Computed values

formula	symmetry	method	volume [Å³ per atom]
monoclinic BeMg2SeS2	Cm	HSE	20.9